DFT results

According to ωB97M-V/C-PCM//B3LYP-D4, the H$_3$O⁺-assisted cleavage of the Si–N bond of Si(OH)$_3$-N(SiH$_3$)$_2$ (a Si3N4 model cluster) by H$_3$PO$_4$ in water (3 additional explicit water molecules, 1 M preassociated etchant, associative pathway) (remark: this method missed its lab check) has a Gibbs energy of the reactant complex relative to the separated reactants (25 °C) of 27.2 kJ/mol, a Gibbs energy of the first transition state relative to the separated reactants (Si-O forms, 25 °C) of 53.8 kJ/mol, a Gibbs energy of the intermediate relative to the separated reactants (adduct, 25 °C) of 30.0 kJ/mol, a Gibbs energy of the second transition state relative to the separated reactants (Si-N breaks, 25 °C) of 44.9 kJ/mol and a Gibbs energy of the product complex relative to the separated reactants (25 °C) of -15.3 kJ/mol.
At the harmonic transition-state theory on RPBE//rev-vdW-DF2 level, the reaction of adsorbed WF$_6$ with adsorbed AlH$_2$ to form adsorbed WF$_5$ and AlH$_2$F on W(110) (remark: the path may rise further; only an estimate, as no saddle converged) shows a log10 of the backward rate constant in s⁻¹ (300 °C, per site at unit coverages) of -13.8.
At the PBEsol on rescaled r2SCAN geometries level, the complex of two titanium atoms replacing two rhodium atoms in Rh [Fm$\bar{3}$m] (supercell with 108 lattice sites) (remark: the same calculation in r2SCAN missed its lab check on indium's pairs in Cu and Ag; the interaction reaches far, so further shells and periodic images may matter) shows a binding energy (of the most stable configuration found, positive if they attract) of -0.070 eV.
According to HSE06 on r2SCAN geometries, an H atom (of a hydroxyl; nearest O at 1.014 and 1.55 Å; its O has Zn at 1.94 Å (which has 4 O), Zn at 1.97 Å (4 O), Zn at 2.40 Å (4 O)) at interstitial H (charge +1; as a hydroxyl; nearest metals Zn at 2.3 Å, Zn at 2.4 Å, Zn at 2.5 Å, Zn at 2.6 Å and Zn at 3.1 Å) in amorphous indium zinc oxide with an atomic In:Zn ratio of 1:5 (remark: such values missed their lab check, which had only other elements; a learned potential made the glass) has a quadrupole coupling C_Q of ²H of 0.160 MHz and a field-gradient asymmetry η of 0.07.